Relaxed structures from a DFT study of interstitial O near the interface of amorphous ZrO2 on amorphous Al2O3

They can include metastable forms and reference structures, such as a clean host or a free molecule. Learned potentials proposed many of the starting structures, and made any amorphous part.

A periodic cell (Al52O159Zr40), relaxed in r2SCAN:
251
Lattice="11 0 0 0 11 0 0 0 23.5601" pbc="T T T"
Al 3.293 7.114 0.032
O 0.72 4.492 0.096
Zr 0.043 6.544 0.107
Zr 1.15 9.45 0.345
Zr 4.61 2.234 0.406
O 9.629 3.089 0.45
O 7.161 7.309 0.398
O 2.35 0.144 0.539
O 3.719 5.386 0.513
Zr 8.139 1.849 0.825
Zr 4.52 9.958 0.982
O 10.136 8.245 1.069
Zr 8.114 8.889 1.094
O 1.696 7.546 1.183
O 4.424 7.731 1.353
O 8.59 10.98 1.445
O 7.457 4.999 1.464
O 0.849 1.891 1.634
Zr 5.361 5.716 1.824
O 6.335 9.779 1.75
O 4.418 1.058 1.989
O 4.995 3.648 1.96
Zr 0.026 3.767 2.111
O 10.281 5.83 2.058
O 0.807 9.778 2.347
O 3.383 9.858 2.639
Zr 2.071 0.539 2.748
O 7.093 1.732 2.724
Zr 10.822 7.903 3.048
O 1.609 4.237 3.083
O 6.742 6.749 3.248
Zr 3.14 7.893 3.183
O 8.547 9.002 3.169
Zr 8.32 5.366 3.25
O 9.38 3.554 3.362
O 4.073 6.09 3.375
Zr 7.446 10.798 3.355
Zr 5.1 2.394 3.607
O 1.492 6.906 3.696
O 3.257 1.542 4.122
O 6.892 4.045 4.152
O 9.441 6.883 4.306
O 0.948 0.665 4.447
O 8.919 0.603 4.575
Zr 2.58 5.087 4.607
O 6.231 9.691 4.561
O 4.339 3.909 4.68
Zr 7.458 7.929 4.84
Zr 8.18 2.573 4.899
O 0.16 8.842 4.869
O 3.571 8.414 5.066
O 6.293 1.598 5.206
Zr 10.508 10.641 5.541
O 1.847 3.449 5.665
O 10.165 2.897 5.753
O 7.434 6.045 5.751
O 8.889 9.046 5.893
Zr 2.279 1.417 5.997
Zr 5.73 4.781 5.96
O 1.397 6.002 6.115
Zr 4.767 9.469 6.222
Zr 10.525 7.331 6.264
O 4.1 0.432 6.365
O 4.006 5.91 6.404
O 10.564 1.722 6.503
O 10.031 5.383 6.49
O 7.59 3.482 6.654
O 6.481 8.353 6.661
O 1.341 10.77 6.791
Zr 0.61 4.13 7.106
O 4.802 3.284 7.2
Zr 5.754 1.449 7.401
O 7.814 0.763 7.495
O 0.925 8.094 7.545
Zr 8.335 5.217 7.628
Zr 2.72 6.893 7.648
Zr 7.857 9.594 7.647
O 9.947 10.453 7.619
O 1.695 2.372 7.941
O 9.129 7.405 7.896
O 3.68 8.757 7.949
O 6.299 5.357 7.974
O 5.839 10.381 7.981
Zr 9.476 1.556 8.36
O 9.902 3.643 8.419
O 1.473 5.413 8.524
Zr 0.763 9.906 8.541
O 4.047 1.056 8.981
Zr 5.016 4.224 9.026
O 6.22 2.46 9.188
O 4.016 6.08 9.39
Zr 4.322 10.064 9.55
O 10.99 0.746 9.562
O 8.553 5.542 9.647
O 8.39 9.4 9.583
Zr 2.265 1.819 9.8
O 3.183 3.692 9.864
O 2.217 10.468 9.872
Zr 9.448 7.458 10.004
O 5.787 8.506 10.145
O 0.023 8.758 10.12
O 8.884 2.116 10.199
O 2.224 7.436 10.277
Zr 2.048 5.374 10.484
Zr 9.584 4.025 10.643
O 0.768 3.718 10.655
O 5.796 10.96 10.767
Zr 4.477 7.255 11.047
Zr 5.614 1.922 11.081
O 5.6 4.083 11.05
O 10.648 6.077 11.117
Zr 7.246 9.64 11.254
Zr 10.187 0.822 11.526
O 3.712 1.665 11.503
O 3.683 9.093 11.465
Zr 1.567 8.949 11.621
O 8.418 7.866 11.654
O 1.283 1.442 11.786
O 8.213 0.324 12
O 8.251 4.456 12.174
O 3.233 5.947 12.192
O 6.16 6.573 12.214
O 10.163 2.715 12.306
Al 6.526 4.841 12.279
Al 0.872 3.174 12.383
O 10.945 10.096 12.357
Al 2.738 1.236 12.934
O 6.463 2.124 12.926
Al 10.771 6.285 12.901
O 1.131 7.462 13.053
O 0.675 4.788 13.22
Al 7.519 7.353 13.167
O 6.92 9.103 13.221
O 2.116 10.472 13.414
Al 8.104 1.36 13.541
O 2.211 2.908 13.564
O 9.103 6.325 13.708
Al 2.764 6.596 13.813
O 4.239 0.648 13.851
O 9.813 0.746 13.891
O 6.619 4.641 14.044
Al 8.404 4.561 14.146
Al 0.326 10.679 14.097
O 3.552 8.2 14.166
Al 5.61 1.559 14.398
Al 3.576 10.019 14.443
O 8.635 2.832 14.488
O 7.015 0.498 14.741
O 4.382 5.883 14.668
Al 1.527 4.079 14.849
O 6.768 7.295 14.936
Al 6.846 9.735 14.873
O 0.853 1.194 15.101
Al 10.217 2.122 15.112
Al 4.911 7.548 15.202
Al 5.407 4.64 15.306
O 1.955 5.821 15.25
O 10.812 9.636 15.419
O 10.831 3.827 15.494
O 5.184 9.499 15.474
O 5.213 2.849 15.551
O 8.222 9.18 15.831
O 8.424 5.209 15.972
O 3.041 10.769 15.965
Al 8.201 7.307 16.095
Al 2.193 1.321 16.234
O 2.392 3.181 16.174
O 9.977 7.074 16.389
O 9.628 1.211 16.519
Al 10.236 5.18 16.605
Al 9.325 10.409 16.551
Al 0.053 8.443 16.696
O 4.327 7.371 16.871
Al 2.255 6.237 16.989
O 5.857 4.898 17.061
Al 4.359 10.292 17.167
Al 5.489 2.416 17.311
O 1.627 7.907 17.329
O 5.268 0.75 17.394
O 7.233 2.84 17.532
Al 7.643 4.64 17.5
O 0.712 5.487 17.529
O 7.364 7.179 17.688
Al 8.486 1.637 17.757
O 10.335 9.673 17.83
O 8.018 10.953 17.826
O 2.474 1.532 17.94
Al 2.528 3.375 17.959
Al 5.623 7.637 18.01
O 9.571 4.352 18.096
O 3.188 5.176 18.077
O 5.562 9.36 18.226
O 2.992 10.056 18.386
O 4.392 3.158 18.576
Al 4.902 4.98 18.625
Al 2.145 8.644 18.858
Al 6.933 10.193 18.944
O 1.156 3.529 19.126
Al 0.138 5.033 19.203
O 7.608 5.108 19.24
O 9.105 2.052 19.325
Al 2.686 0.484 19.437
O 5.327 6.582 19.364
Al 10.689 10.362 19.425
Al 8.013 6.939 19.46
O 9.745 6.83 19.639
O 0.856 0.611 19.732
Al 8.8 3.829 19.764
O 7.677 8.804 19.76
O 0.696 8.974 19.829
O 1.13 6.227 20.132
O 3.066 7.9 20.133
O 6.703 0.415 20.28
Al 0.993 2.284 20.369
O 5.344 4.416 20.425
O 2.744 1.974 20.467
Al 3.974 3.19 20.547
Al 0.016 7.537 20.575
O 9.445 10.788 20.573
Al 8.254 1.282 20.73
O 10.249 4.233 20.708
O 3.762 10.613 20.742
Al 2.699 6.289 20.959
O 7.831 3.052 21.069
Al 5.704 6.06 21.157
O 7.289 6.898 21.211
O 2.981 4.506 21.303
Al 5.279 0.272 21.432
Al 3.976 8.857 21.354
Al 7.26 8.642 21.479
O 5.058 2.21 21.578
O 5.67 9.338 21.713
Al 6.356 3.451 21.842
O 4.32 6.936 21.913
O 0.43 2.391 22.064
O 0.051 8.066 22.274
Al 9.522 10.643 22.324
O 8.455 1.02 22.503
Al 10.338 3.844 22.503
O 6.314 5.058 22.596
O 1.947 6.332 22.603
O 8.421 9.306 22.627
O 9.415 5.5 22.883
O 3.124 8.914 23.004
Al 2.475 4.527 23.068
O 0.063 10.954 23.065
O 5.127 0.35 23.207
O 2.736 2.759 23.408
Al 7.734 5.754 23.39
Al 1.257 1.505 23.457
O 6.562 2.691 23.508

A periodic cell (Al52O159Zr40, charge +1, net moment 1 μB), relaxed in r2SCAN:
251
Lattice="11 0 0 0 11 0 0 0 23.5601" pbc="T T T"
Al 3.291 7.081 0.025
O 0.712 4.485 0.134
Zr 0.042 6.535 0.165
Zr 1.136 9.434 0.322
Zr 4.617 2.265 0.43
O 2.347 0.142 0.491
O 9.611 3.087 0.494
O 3.731 5.357 0.508
O 7.128 7.245 0.511
Zr 8.125 1.793 0.784
Zr 4.547 9.88 0.899
O 10.138 8.271 1.074
Zr 8.091 8.891 1.069
O 1.713 7.527 1.224
O 4.433 7.703 1.321
O 8.595 10.943 1.431
O 0.86 1.905 1.634
O 7.466 4.97 1.569
O 6.334 9.775 1.727
Zr 5.375 5.78 1.833
O 5.036 3.683 1.987
O 4.272 1.134 2.054
Zr 0.007 3.775 2.143
O 10.231 5.827 2.112
O 0.836 9.814 2.339
O 6.948 1.629 2.549
O 3.429 9.813 2.535
Zr 2.181 0.556 2.618
O 1.601 4.273 3.11
Zr 10.687 8.058 3.085
O 8.519 8.952 3.138
Zr 3.011 7.911 3.166
O 3.946 6.12 3.329
Zr 8.306 5.329 3.369
O 6.673 6.69 3.357
Zr 7.407 10.795 3.378
Zr 5.227 2.445 3.59
O 9.487 3.558 3.558
O 1.301 7.043 3.851
O 3.226 1.752 4.182
O 6.939 3.932 4.217
O 9.035 0.669 4.278
O 9.406 6.953 4.397
O 0.948 0.768 4.468
O 6.114 9.599 4.468
Zr 2.625 5.043 4.614
O 2.04 10.839 4.609
O 4.387 3.942 4.674
Zr 7.457 7.94 4.87
Zr 8.358 2.501 5.044
O 10.945 8.978 4.971
O 6.49 1.47 5.121
O 3.493 8.404 5.058
O 1.856 3.422 5.714
O 7.493 5.992 5.738
Zr 10.297 10.768 5.654
O 8.546 9.527 5.765
Zr 5.784 4.789 5.995
Zr 10.811 7.165 6.132
Zr 4.771 9.445 6.127
O 4.23 0.456 6.207
Zr 2.42 1.444 6.194
O 1.526 5.965 6.174
O 10.023 1.95 6.296
O 10.128 5.171 6.302
O 4.099 5.928 6.445
O 7.66 3.437 6.731
O 6.458 8.312 6.66
O 1.183 -0.001 6.893
O 4.808 3.253 7.172
Zr 0.695 4.16 7.219
Zr 5.788 1.443 7.386
O 1.063 8.13 7.472
O 7.793 0.798 7.617
Zr 8.441 5.233 7.578
Zr 7.762 9.674 7.645
Zr 2.829 6.923 7.714
O 9.357 7.297 7.705
O 9.879 10.433 7.679
O 3.716 8.781 7.943
O 5.794 10.394 7.926
O 1.508 2.391 7.969
O 6.372 5.286 7.987
Zr 9.547 1.63 8.294
O 9.96 3.749 8.448
Zr 0.731 9.873 8.531
O 1.488 5.477 8.564
O 3.829 0.996 8.739
Zr 5.035 4.197 9.041
O 6.104 2.389 9.22
O 4.063 6.066 9.418
O 8.362 9.279 9.536
Zr 4.278 10.08 9.531
O 10.995 0.772 9.567
O 8.548 5.59 9.61
Zr 2.206 1.796 9.813
O 3.17 3.667 9.81
O 2.169 10.431 9.886
Zr 9.446 7.444 9.961
O 8.884 2.177 10.147
O 5.768 8.519 10.134
O 0.028 8.729 10.099
O 2.276 7.441 10.274
Zr 2.078 5.365 10.52
Zr 9.58 4.061 10.648
O 5.817 10.982 10.636
O 0.787 3.722 10.656
O 5.597 4.051 11.072
O 10.643 6.076 11.114
Zr 4.478 7.286 11.071
Zr 5.667 1.905 11.159
Zr 7.241 9.627 11.219
O 3.729 1.584 11.418
Zr 10.16 0.852 11.507
O 3.686 9.131 11.467
O 8.442 7.873 11.64
Zr 1.566 8.969 11.615
O 1.29 1.449 11.781
O 8.175 0.359 11.964
O 8.235 4.468 12.166
O 3.244 5.938 12.198
O 6.165 6.581 12.209
O 10.164 2.734 12.291
Al 6.512 4.849 12.295
O 10.942 10.121 12.325
Al 0.878 3.179 12.384
Al 2.757 1.232 12.905
Al 10.773 6.291 12.896
O 6.473 2.142 12.992
O 1.136 7.465 13.036
Al 7.539 7.361 13.149
O 0.693 4.795 13.211
O 6.924 9.114 13.186
O 2.118 10.477 13.401
O 2.241 2.912 13.54
Al 8.102 1.356 13.561
O 9.106 6.325 13.703
O 4.261 0.646 13.812
Al 2.763 6.596 13.816
O 9.809 0.753 13.871
O 6.615 4.648 14.058
O 3.558 8.198 14.145
Al 0.324 10.691 14.079
Al 8.4 4.568 14.159
Al 5.614 1.538 14.445
Al 3.584 10.021 14.429
O 8.642 2.838 14.488
O 4.384 5.878 14.664
O 7.022 0.474 14.753
Al 1.536 4.087 14.845
O 6.774 7.326 14.92
Al 6.849 9.703 14.863
O 0.854 1.209 15.08
Al 10.221 2.133 15.107
Al 4.909 7.545 15.195
Al 5.398 4.63 15.319
O 1.956 5.829 15.251
O 10.817 9.644 15.402
O 10.835 3.838 15.487
O 5.178 9.499 15.458
O 5.207 2.836 15.58
O 8.229 9.178 15.831
O 3.058 10.799 15.946
O 8.423 5.217 15.976
Al 8.204 7.309 16.095
Al 2.186 1.335 16.227
O 2.392 3.19 16.171
O 9.981 7.078 16.384
O 9.636 1.218 16.511
Al 9.322 10.416 16.549
Al 10.242 5.19 16.608
Al 0.056 8.45 16.681
O 4.313 7.358 16.859
Al 2.265 6.247 16.992
O 5.849 4.897 17.07
Al 4.344 10.302 17.168
Al 5.495 2.416 17.342
O 1.625 7.914 17.327
O 5.284 0.742 17.432
O 7.239 2.85 17.543
Al 7.638 4.659 17.511
O 0.719 5.492 17.534
O 7.354 7.168 17.681
Al 8.5 1.653 17.753
O 10.341 9.68 17.818
O 8.017 10.97 17.819
O 2.473 1.54 17.936
Al 2.52 3.383 17.961
Al 5.609 7.628 18.004
O 9.572 4.373 18.108
O 3.186 5.174 18.084
O 5.533 9.352 18.203
O 2.971 10.063 18.382
O 4.391 3.159 18.599
Al 4.898 4.981 18.64
Al 2.129 8.648 18.861
Al 6.887 10.226 18.905
O 1.148 3.529 19.131
Al 0.137 5.032 19.207
O 9.115 2.057 19.326
O 7.6 5.115 19.254
Al 2.674 0.49 19.436
O 5.318 6.584 19.367
Al 10.684 10.361 19.416
Al 7.99 6.956 19.464
O 0.844 0.616 19.731
O 9.717 6.87 19.667
O 7.62 8.832 19.728
Al 8.796 3.837 19.775
O 0.687 8.979 19.845
O 1.111 6.233 20.143
O 3.055 7.896 20.13
O 6.68 0.411 20.284
Al 0.979 2.286 20.372
O 2.731 1.971 20.477
O 5.336 4.423 20.453
Al 3.96 3.192 20.557
Al 0.003 7.544 20.599
O 9.432 10.775 20.559
Al 8.243 1.273 20.71
O 10.238 4.246 20.729
O 3.764 10.611 20.743
Al 2.682 6.285 20.962
O 7.822 3.039 21.064
Al 5.708 6.068 21.174
O 7.262 6.938 21.205
O 2.958 4.502 21.305
Al 3.962 8.854 21.347
Al 7.228 8.677 21.441
Al 5.261 0.3 21.451
O 5.045 2.217 21.589
Al 6.352 3.464 21.837
O 5.642 9.348 21.798
O 4.305 6.927 21.913
O 0.414 2.4 22.072
O 0.07 8.062 22.311
Al 9.517 10.617 22.305
O 8.44 0.991 22.481
Al 10.324 3.848 22.528
O 6.348 5.068 22.612
O 1.93 6.315 22.62
O 8.41 9.276 22.606
O 9.412 5.5 22.931
O 3.095 8.888 22.991
Al 2.467 4.519 23.074
O 0.052 10.945 23.059
O 5.129 0.387 23.242
Al 1.245 1.513 23.444
O 2.741 2.753 23.41
O 6.56 2.708 23.496
Al 7.744 5.705 23.489

A periodic cell (Al52O159Zr40, charge +1, net moment 1 μB), relaxed in r2SCAN:
251
Lattice="11 0 0 0 11 0 0 0 23.5601" pbc="T T T"
Al 3.29 7.109 0.026
O 0.702 4.484 0.09
Zr 0.033 6.536 0.095
Zr 1.135 9.444 0.331
Zr 4.598 2.241 0.416
O 9.604 3.083 0.449
O 2.332 0.143 0.542
O 3.714 5.383 0.519
O 7.124 7.256 0.472
Zr 8.12 1.834 0.823
Zr 4.497 9.964 0.978
O 10.111 8.232 1.05
Zr 8.094 8.861 1.071
O 1.671 7.54 1.197
O 4.4 7.735 1.36
O 8.562 10.96 1.447
O 7.445 4.968 1.528
O 0.816 1.885 1.628
O 6.318 9.754 1.748
Zr 5.353 5.735 1.828
O 4.428 1.063 2
O 4.985 3.658 1.986
Zr 10.985 3.764 2.09
O 10.265 5.823 2.068
O 0.785 9.765 2.344
O 3.36 9.867 2.634
Zr 2.029 0.533 2.738
O 7.091 1.718 2.77
O 1.587 4.224 3.048
Zr 10.784 7.882 3.021
Zr 3.091 7.9 3.165
O 8.543 8.964 3.158
Zr 8.289 5.338 3.329
O 6.702 6.713 3.314
Zr 7.429 10.754 3.32
O 9.371 3.523 3.398
O 4.036 6.104 3.375
Zr 5.068 2.412 3.621
O 1.452 6.881 3.709
O 3.214 1.562 4.103
O 6.857 4.01 4.228
O 9.437 6.871 4.318
O 0.903 0.673 4.444
O 8.894 0.565 4.58
Zr 2.526 5.09 4.553
O 6.24 9.677 4.576
O 4.279 3.933 4.692
Zr 8.126 2.498 4.862
Zr 7.483 7.909 4.865
O 0.159 8.817 4.852
O 3.531 8.435 5.043
O 6.249 1.631 5.261
Zr 10.489 10.58 5.53
O 1.78 3.461 5.634
O 7.496 5.969 5.733
O 10.249 2.825 5.778
O 8.894 9.033 5.919
Zr 2.265 1.41 5.973
Zr 5.634 4.9 5.957
O 1.466 6.037 6.164
Zr 10.613 7.275 6.239
Zr 4.759 9.443 6.193
O 4.061 0.406 6.317
O 10.121 5.307 6.416
O 4.05 6.019 6.442
O 10.546 1.704 6.469
O 6.481 8.307 6.658
O 8.054 3.26 6.752
O 1.286 10.787 6.777
O 4.851 3.321 7.17
Zr 0.719 4.189 7.196
Zr 5.664 1.416 7.413
O 7.713 0.744 7.54
O 0.937 8.15 7.547
Zr 8.437 5.206 7.609
Zr 7.821 9.631 7.634
O 9.88 10.54 7.609
Zr 2.719 6.968 7.721
O 1.708 2.385 7.903
O 6.399 5.248 7.909
O 9.245 7.284 7.865
O 3.685 8.777 7.953
O 5.79 10.345 7.952
Zr 9.332 1.683 8.337
O 10.026 3.705 8.475
O 1.52 5.456 8.573
Zr 0.678 9.97 8.553
O 3.993 1.032 8.909
Zr 5.066 4.224 9.041
O 6.175 2.433 9.189
O 4.102 6.084 9.427
O 10.942 0.839 9.526
O 8.376 9.334 9.535
Zr 4.298 10.073 9.548
O 8.537 5.534 9.647
Zr 2.25 1.828 9.793
O 3.22 3.685 9.821
O 2.17 10.489 9.857
Zr 9.451 7.434 9.993
O 0.02 8.758 10.109
O 8.813 2.177 10.171
O 2.263 7.43 10.247
O 5.79 8.52 10.15
Zr 2.121 5.36 10.527
O 0.83 3.726 10.667
Zr 9.615 4.066 10.666
O 5.821 10.974 10.704
Zr 5.642 1.918 11.112
O 5.63 4.072 11.062
O 10.642 6.072 11.123
Zr 4.509 7.28 11.072
Zr 7.258 9.642 11.238
O 3.674 9.123 11.448
Zr 10.194 0.828 11.501
O 3.721 1.645 11.463
O 8.434 7.876 11.646
Zr 1.568 8.955 11.609
O 1.293 1.441 11.775
O 8.221 0.338 11.971
O 8.272 4.474 12.187
O 3.256 5.95 12.204
O 6.181 6.578 12.216
O 10.175 2.718 12.269
Al 6.545 4.847 12.292
O 10.955 10.113 12.336
Al 0.888 3.169 12.387
Al 2.755 1.231 12.918
O 6.483 2.13 12.944
Al 10.78 6.289 12.91
O 1.145 7.464 13.031
O 0.685 4.787 13.216
Al 7.541 7.366 13.166
O 6.928 9.116 13.201
O 2.124 10.475 13.407
Al 8.121 1.361 13.543
O 2.232 2.906 13.555
O 9.115 6.341 13.714
O 4.263 0.645 13.821
Al 2.781 6.6 13.824
O 9.827 0.756 13.877
O 6.627 4.643 14.054
O 3.571 8.204 14.147
Al 0.335 10.69 14.092
Al 8.414 4.57 14.163
Al 5.624 1.551 14.411
Al 3.591 10.024 14.436
O 8.654 2.838 14.479
O 7.032 0.492 14.739
O 4.392 5.885 14.666
Al 1.537 4.084 14.851
O 6.78 7.314 14.927
Al 6.855 9.727 14.867
O 0.861 1.204 15.095
Al 10.227 2.129 15.116
O 1.961 5.829 15.249
Al 4.922 7.552 15.201
Al 5.408 4.635 15.312
O 10.821 9.642 15.41
O 10.839 3.835 15.492
O 5.191 9.503 15.466
O 5.216 2.841 15.558
O 8.232 9.183 15.829
O 8.43 5.215 15.974
O 3.061 10.792 15.952
Al 8.207 7.314 16.098
Al 2.199 1.333 16.233
O 2.401 3.19 16.173
O 9.982 7.079 16.391
O 9.636 1.218 16.517
Al 10.243 5.189 16.609
Al 9.327 10.417 16.552
Al 0.058 8.45 16.691
O 4.323 7.368 16.864
Al 2.265 6.245 16.993
O 5.855 4.898 17.064
Al 4.358 10.302 17.169
Al 5.495 2.418 17.323
O 1.63 7.913 17.328
O 5.284 0.748 17.416
O 7.239 2.848 17.531
Al 7.643 4.651 17.503
O 0.721 5.491 17.53
O 7.358 7.172 17.683
Al 8.494 1.648 17.756
O 10.339 9.68 17.825
O 8.021 10.964 17.82
O 2.479 1.54 17.939
Al 2.529 3.383 17.962
Al 5.616 7.634 18.01
O 9.573 4.364 18.102
O 3.192 5.178 18.083
O 5.551 9.357 18.216
O 2.986 10.064 18.381
O 4.397 3.161 18.589
Al 4.905 4.981 18.633
Al 2.142 8.652 18.858
Al 6.913 10.214 18.922
O 1.155 3.532 19.128
Al 0.138 5.033 19.201
O 7.601 5.11 19.246
O 9.099 2.059 19.331
Al 2.68 0.49 19.435
O 5.32 6.584 19.368
Al 10.684 10.367 19.422
Al 8.003 6.946 19.458
O 9.732 6.845 19.643
O 0.849 0.617 19.727
O 7.662 8.821 19.735
Al 8.795 3.836 19.77
O 0.693 8.982 19.831
O 1.121 6.23 20.136
O 3.059 7.902 20.134
O 6.693 0.419 20.28
Al 0.987 2.285 20.368
O 5.345 4.42 20.444
O 2.739 1.976 20.473
Al 3.97 3.192 20.552
Al 0.01 7.544 20.569
O 9.437 10.789 20.575
Al 8.246 1.283 20.731
O 10.245 4.244 20.711
O 3.752 10.616 20.744
Al 2.692 6.289 20.958
O 7.838 3.055 21.09
Al 5.703 6.067 21.169
O 7.272 6.92 21.206
O 2.974 4.507 21.309
Al 5.267 0.279 21.434
Al 7.242 8.662 21.443
Al 3.965 8.862 21.354
O 5.053 2.215 21.591
O 5.657 9.346 21.724
Al 6.352 3.457 21.846
O 4.311 6.938 21.921
O 0.412 2.384 22.062
O 0.053 8.067 22.274
Al 9.506 10.63 22.321
O 8.431 1.003 22.511
Al 10.32 3.837 22.494
O 6.319 5.06 22.613
O 1.939 6.329 22.609
O 8.4 9.287 22.62
O 9.396 5.492 22.901
O 3.108 8.913 23.008
Al 2.465 4.524 23.07
O 0.043 10.946 23.07
O 5.11 0.358 23.213
O 2.72 2.757 23.419
Al 1.242 1.504 23.453
O 6.553 2.696 23.525
Al 7.729 5.712 23.453
